First-principles data

formula  space group  case  theory  remark  result
2H-BaNiO3  -  -  r2SCAN+U  -  calculated E_gap 1.95 eV
FeNiPt  P3112  -  DFT (r2SCAN)  -  ΔEf -0.22 eV per atom
Cr3O6V  R3, #146  -  r2SCAN+U+rVV10  -  largest atomic magnetic moment 2.40 μB; net magnetization 0.12 T; energy by which FM order is favored over the best competing order -34 meV per magnetic atom
Co8Fe4GaMn3  P4/mmm, #123  -  DFT (r2SCAN)  -  largest atomic magnetic moment 3.24 μB; net magnetization 2.07 T; abs(P(EF)) 7 %; energy by which FM order is favored over the best competing order 68 meV per magnetic atom
Ag2GeTe4Zn  Pc, #7  temperature: 900, bands: hse06, carriers: holes, doping: 19  AMSET without the carriers' screening of phonons (r2SCAN's bands fitted to HSE06's, with spin-orbit coupling)  -  S (AMSET, p = 10¹⁹ cm⁻³, T = 900 K) 405 uV/K; p-type PF_max (AMSET, 900 K) 21.6 μW/(cm K²); maximum p-type power factor along the best axis at 900 K from AMSET 22.3 μW/(cm K²); ratio of the maximum p-type power factor along the best axis to the worst-axis power factor at the same carrier concentration (AMSET, 900 K) 1.1; maximum p-type thermoelectric figure of merit at 900 K (assumed κL) 1.14
In3Li3Pt4SnZr4  R3m, #160  -  r2SCAN+rVV10  -  average volume per atom 17.9 Å³/atom
Zr3Mn2Co6GeSb4  R3m  -  DFT (r2SCAN)  -  bulk modulus K 141 GPa
Sc2GaAl5  I4mm  -  DFT (r2SCAN)  -  calculated E_gap 0.00 eV
BaCuScTe3  Cmcm, #63  temperature: 600, bands: hse06, carriers: holes, doping: 19  AMSET without the carriers' screening of phonons (r2SCAN's bands fitted to HSE06's, with spin-orbit coupling)  -  S (AMSET, p = 10¹⁹ cm⁻³, T = 600 K) 267 uV/K; p-type PF_max (AMSET, 600 K) 6.1 μW/(cm K²); maximum p-type power factor along the best axis at 600 K from AMSET 7.8 μW/(cm K²); ratio of the maximum p-type power factor along the best axis to the worst-axis power factor at the same carrier concentration (AMSET, 600 K) 2.2; maximum p-type thermoelectric figure of merit at 600 K (assumed κL) 0.22
Fe2NaO8Rh3  P4332, #212  temperature: 300, grain: 50  r2SCAN+U  without scattering by spins  largest principal value of the r2SCAN+U BTE lattice thermal conductivity tensor at 300 K 29.54 W/m·K; average κL at 300 K without isotope scattering (r2SCAN+U, phonon BTE) 29.59 W/m·K; κL along a at 300 K (BTE, r2SCAN+U) 29.54 W/m·K; lattice thermal conductivity along the b axis at 300 K (BTE, r2SCAN+U) 29.54 W/m·K; κL along c at 300 K (r2SCAN+U, phonon BTE) 29.54 W/m·K
Zr2Nb2MoN6  Amm2  no spin  DFT (r2SCAN)  -  calculated density 7.14 g/cm3; crystal binding energy relative to isolated atoms 6.73 eV per atom; density of states at the Fermi level 0.072 per eV per atom
CNTh2  R-3m, #166  -  PBEsol with the coupling to phonons, with spin-orbit coupling  -  Sommerfeld coefficient with SOC 8.93 mJ/(mol K²)
HNO3  Cm, #8  -  the Bethe-Salpeter equation for an X-ray absorption spectrum (on r2SCAN's bands)  -  Bethe–Salpeter N 1s photoabsorption cross section at the lowest-energy peak 7.28 Mb
GeO2  Pbcn  (100) surface  DFT (r2SCAN)  -  surface energy γ 1.34 J m-2
Al3Hf2TiW  P6mm, #183  -  r2SCAN, at 300 K with vibrations  -  V(300 K) from r2SCAN with phonon contributions 17.22 Å³/atom
beta-O5V2  P21/m, #11  -  PBEsol, with the gap widened to HSE06's  -  high-frequency dielectric constant with the band gap corrected to the HSE06 value 5.4; static permittivity εs (HSE06-corrected band gap) 28.8
AuCs8In5Tl6  R-3c, #167  -  r2SCAN+rVV10  -  calculated density 5.70 g/cm3; formation energy ΔEcp relative to the most competing phases 58 meV per atom; crystal binding energy relative to isolated atoms 2.10 eV per atom; density of states at the Fermi level 0.46 per eV per atom
Zr2Si  I4/mcm  -  DFT (r2SCAN)  -  product λ⟨ω²⟩ of EPC constant and mean square phonon frequency 133 meV²; α²F-weighted log-average phonon energy from r2SCAN, including any correction for SOC 21.5 meV
HO8Sr9(110)  I4/mmm, #139  -  r2SCAN+rVV10  -  surface energy γ 0.50 J m-2
CO2Ti4  Cmmm, #65  -  DFT (r2SCAN)  -  magnetic moment 0.00 μ_B/atom
I3La4Ni  P-6m2, #187  -  DFT (r2SCAN)  -  magnetic moment 0.00 μ_B/atom
Ir3Ru2  R-3m, #166  -  DFT (r2SCAN)  -  reflectivity at 58.4 nm (TDDFT) 33.3 %; reflectivity at 30.4 nm (TDDFT) 2.07 %; attenuation length at a wavelength of 58.4 nm from time-dependent DFT 3.5 nm; attenuation length at a wavelength of 30.4 nm from time-dependent DFT 14.9 nm
Ag2Mg5Sb4(111)  P-42m, #111  -  DFT (r2SCAN)  -  surface energy γ 0.38 J m-2
Al3Ga2Sb3Te3  P1, #1  -  r2SCAN+rVV10 with the gap of HSE06, with independent particles  -  largest principal static electronic refractive index n(0) 3.22; E0 (Wemple-DiDomenico model) 3.7 eV